Task: estimate the r2SCAN result for CaAg3Au2 (C2/m).
Answer: nearest neighbours (Ag–Ag) 2.78 Å, nearest neighbours (Ag–Au) 2.78 Å, nearest neighbours (Au–Au) 2.78 Å and nearest neighbours (Ca–Au) 3.05 Å

Q: What does r2SCAN+rVV10 give for Au₃Sb₂Te₂ (P1̄)?
A: The nearest neighbours (Au–Sb) is 2.68 Å and the nearest neighbours (Au–Te) is 2.73 Å.

Task: estimate the r2SCAN result for MnNi₄Zn₅ (P4/mmm).
Answer: nearest neighbours (Ni–Zn) 2.48 Å and nearest neighbours (Mn–Zn) 2.71 Å

Q: What does r2SCAN give for Cs₃Pb₂P₇O₂₁ (P1̄)?
A: The nearest neighbours (P–O) is 1.48 Å, the nearest neighbours (Pb–O) is 2.48 Å and the nearest neighbours (Cs–O) is 3.00 Å.

Task: estimate the r2SCAN result for Ca₃Pt₂P₄ (C2/m).
Answer: nearest neighbours (P–P) 2.24 Å, nearest neighbours (Pt–P) 2.30 Å, nearest neighbours (Ca–Pt) 3.05 Å and nearest neighbours (Ca–P) 3.06 Å

Task: estimate the r2SCAN result for CoAu₂Zn₅ (I4/mmm).
Answer: nearest neighbours (Co–Zn) 2.58 Å, nearest neighbours (Zn–Zn) 2.58 Å and nearest neighbours (Au–Zn) 2.66 Å

Task: estimate the r2SCAN result for Ca3Pt8Ag (R3m).
Answer: nearest neighbours (Pt–Pt) 2.68 Å, nearest neighbours (Ca–Pt) 3.05 Å and nearest neighbours (Pt–Ag) 3.09 Å

Task: estimate the r2SCAN+rVV10 result for TlZn2NpBr8 (R-3).
Answer: nearest neighbours (Zn–Br) 2.32 Å, nearest neighbours (Np–Br) 2.90 Å and nearest neighbours (Tl–Br) 3.77 Å